bare ruthenium(0001), reaction [C5H7N2]* + Ru(tmm)(CO)3 → [C5H7N2]Ru(tmm)(CO)2* + CO (Ru(tmm)(CO)3 = tricarbonyl(trimethylenemethane)ruthenium) at a full inhibitor layer of 1,3-dimethylimidazol-2-ylidene (bound by IMe → C5H7N2* + ½ H2; 3.8 per nm²), 1.57 nm² periodic slab, gas held at 10 Pa
functional: transition-state theory on optB88-vdW//r²SCAN+rVV10
remark: not checked against measurements; from a constrained structure, not a true saddle; with estimated vibrations
log10 k_fwd (k_fwd in s⁻¹, adsorbed reactant) at 250 °C: -29.9

the intermediate in the aqueous cleavage of the Si-O bond of Si(OH)2F-OSi(OH)3 (a cluster model of SiO2) by HO2⁻ (keeping its O-O bond), 3 further explicit waters, etchant at 1 mol/L, associative path; at this point: adduct
functional: ωB97M-V/SMD//B3LYP-D4
Si–O(leaving group) Wiberg bond index: 0.65
IAO partial charge of the central Si: 1.91 e
IAO charge on the leaving O: -1.02 e

a Ge dangling bond (backed by two O and one Ge) near the interface of GeO2 on Ge(001) (model 2), 1.1 Å into the amorphous GeO2 from interface 1, total charge 0, reaction: Ge• + H2 → Ge-H + H
functional: r²SCAN+rVV10
remark: one path at one site in one model; not checked against measurements
Ea,fwd: 1.32 eV

molecule of N2 occupying an interstice of an amorphous InGaZnO4 network quenched at 3 kelvin per picosecond, averaged over sites bordering voids, Fermi level at the bottom of the conduction band, N2 gas as reference
functional: HSE06
remark: a learned potential made the glass; not checked against measurements; without dispersion
E_f (q = 0): 1.38 eV

bare MgO(100), C atom (bonded to 2 H, C and Zn; one of 2 alike) of intact adsorbed ZnEt2, coverage 0.71 per nm²
functional: HSE06 ΔSCF on r²SCAN+rVV10 geometries
remark: its lab check passed, but had no case like this
EB(C 1s) (adsorbate-free surface E_vac = 0, calibrated to one experimental line): 288.06 eV

bare C54-TiSi2(001) slab, reaction Mo(cht)(CO)3 → C10H7MoO3* + H* (by C-H scission; Mo(cht)(CO)3 = tricarbonyl(cycloheptatriene)molybdenum), slab cell with a surface area of 1.57 nm²
functional: optB88-vdW//r²SCAN+rVV10
remark: r2SCAN+rVV10 missed its lab check on barriers; a lower path may exist; a lower, reacted state exists; includes a rearrangement of the surface; other bonds change too; the adsorbed molecule has a nearly broken bond; the slab has a lower form
ΔE‡ (from the adsorbed state): 1.27 eV

rutile TiO2 with 1 Zn_Ti and 1 V_O per 8-f.u. cell, lowest-energy config. found, stress = 0, SG Cm, ideal rutile axes, a ≤ b
functional: LDA
remark: not checked against measurements; the cell is polar, so this may be a frozen ferroelectric's response; undoped rutile TiO2 comes out much too soft; includes local shifts around the defects
ionic polarization calculated from formal charges: 16.7 μC/cm2

monoclinic CuAl in No. 12, ruthenium atom occupying an aluminum lattice site, Al site, Wyckoff position 4i, nearest neighbor Cu at 2.43 Å, β = 125°
functional: LAK + defect scattering theory
remark: not checked against measurements
isotropic average of the dilute-limit defect resistivity per at.%: 26.2 μΩ cm per at.%

B2 MgAu
functional: r²SCAN + SOC
remark: not checked against measurements
(ħω_p)²: 76.7 eV²

tetragonal WSi2 in No. 139, phosphorus in an interstitial position
functional: PBEsol + defect scattering theory
remark: not checked against measurements; only the initial slope, as a whole at.% may add far less; may not be converged with the cell's size; a host atom left its site as it relaxed
isotropic average of the dilute-limit defect resistivity per at.%: 69.0 μΩ cm per at.%

amorphous In-Zn oxide (In:Zn = 5:1), In atom (neighbours O at 2.09, 2.14, 2.14, 2.14 and 2.15 Å; nearest metal In at 3.13 Å; 5.09 Å from the defect) at an O vacancy (charge +1; the missing O was bonded to 3 In; nearest metals In at 1.9 Å, In at 2.0 Å, In at 2.1 Å, In at 3.5 Å and In at 3.8 Å)
functional: LAK on r²SCAN geometries
remark: a learned potential made the glass; it may ionize in a larger cell; this form is never the stable one in HSE06
s-orbital spin population in the atom's PAW sphere: 0.004 electrons
p-electron spin moment of the atom within its PAW sphere: 0.001 electrons
d-orbital spin population in the atom's PAW sphere: 0.000 electrons

gaseous GeI, name: iodogermylidyne radical
functional: ωB97M-V//ωB97X-D3(BJ)
weight of Ge-centered 4p orbitals in the vertical-ionization hole orbital: 83 %
weight of I-centered 5p orbitals in the vertical-ionization hole orbital: 13 %
RMS radius of the vertically ionized orbital: 1.9 Å